Simulation summary

Na3UO4 (space group I4/mmm) by MACE-MPA-0 (machine-learned potential) => V/N 14.0 Å³/atom
HgSr2O2Br2 (space group C2/m) by PBEsol => V/N 22.8 Å³/atom